DFT results

At the r2SCAN+rVV10, for the best-conducting or the mean polarisation level, ErUPt6 [P4/mmm, no. 123] (remark: above a zero of ε1 at 0.45 eV that is too damped to count) shows a lowest plasmon energy (best-conducting or mean polarization) of 13.89 eV.

According to r2SCAN, for the best-conducting or the mean polarisation, Hf3N [R-3c] (remark: above a zero of ε1 at 0.75 eV that is too damped to count) has a lowest plasmon energy (best-conducting or mean polarization) of 13.89 eV.

According to r2SCAN, for the best-conducting or the mean polarisation, Lu2CoAl3 [P63/mmc] (remark: above a zero of ε1 at 0.43 eV that is too damped to count) has a lowest plasmon energy (best-conducting or mean polarization) of 15.85 eV.

At the r2SCAN, for the best-conducting or the mean polarisation level, BiSc4Te3 [P63/mmc] (remark: above a zero of ε1 at 1.36 eV that is too damped to count) shows a lowest plasmon energy (best-conducting or mean polarization) of 16.23 eV.

According to r2SCAN, for the best-conducting or the mean polarisation, ScAu2Al [Fm-3m, no. 225] (remark: above a zero of ε1 at 2.76 eV that is too damped to count) has a lowest plasmon energy (best-conducting or mean polarization) of 12.67 eV.

At the r2SCAN, for the best-conducting or the mean polarisation level, Nb2CrB2 [P4/mbm, no. 127] (remark: above a zero of ε1 at 0.41 eV that is too damped to count) shows a lowest plasmon energy (best-conducting or mean polarization) of 22.63 eV.

At the r2SCAN, for the best-conducting or the mean polarisation level, HoCoSi2 [Cmcm, no. 63] (remark: above a zero of ε1 at 2.11 eV that is too damped to count) shows a lowest plasmon energy (best-conducting or mean polarization) of 17.58 eV.

At the r2SCAN, for the best-conducting or the mean polarisation level, Cs4Tl2O [R-3m, no. 166] (remark: above a zero of ε1 at 0.35 eV that is too damped to count) shows a lowest plasmon energy (best-conducting or mean polarization) of 4.97 eV.

At the r2SCAN, for the best-conducting or the mean polarisation level, TaRhP [Pnma] (remark: above a zero of ε1 at 0.81 eV that is too damped to count) shows a lowest plasmon energy (best-conducting or mean polarization) of 23.10 eV.

According to r2SCAN+rVV10, for the best-conducting or the mean polarisation, Zr2Nb2C3 [R-3m, no. 166] (remark: above a zero of ε1 at 1.32 eV that is too damped to count) has a lowest plasmon energy (best-conducting or mean polarization) of 17.30 eV.

According to r2SCAN, for the best-conducting or the mean polarisation, ZrNb4 [C2/m] (remark: above a zero of ε1 at 3.96 eV that is too damped to count) has a lowest plasmon energy (best-conducting or mean polarization) of 10.28 eV.

According to r2SCAN, for the best-conducting or the mean polarisation, Sc2Ga2S [R-3m] (remark: above a zero of ε1 at 6.41 eV that is too damped to count) has a lowest plasmon energy (best-conducting or mean polarization) of 12.71 eV.

At the PBEsol, for the best-conducting or the mean polarisation level, Cu3In [P63/mmc, no. 194] (wavelength: 633, thickness: 10) (remark: above a zero of ε1 at 2.33 eV that is too damped to count) shows a lowest plasmon energy (best-conducting or mean polarization) of 12.70 eV.

According to r2SCAN, for the best-conducting or the mean polarisation, ZrW7 [P4/mmm, no. 123] (remark: above a zero of ε1 at 2.21 eV that is too damped to count) has a lowest plasmon energy (best-conducting or mean polarization) of 15.45 eV.

At the r2SCAN, for the best-conducting or the mean polarisation level, CaYCu3 [Cmcm, no. 63] (wavelength: 633, thickness: 10) (remark: above a zero of ε1 at 7.19 eV that is too damped to count) shows a lowest plasmon energy (best-conducting or mean polarization) of 11.57 eV.

At the r2SCAN, for the best-conducting or the mean polarisation level, Ag5Al3 [C2/m] shows a lowest plasmon energy (best-conducting or mean polarization) of 9.91 eV.